Ti-Ni-Ga compound Ti₃Ni₁₂Ga [P6̄m2, no. 187] by r²SCAN -> mean atomic volume 11.3 Å³/atom